Computed values

At the r2SCAN level, a Hg substitutional on Ga in Ti3Cu2Ga (space group P4/mmm) (sublattice concentration 1/4) shows a substitutional energy of 1.37 eV.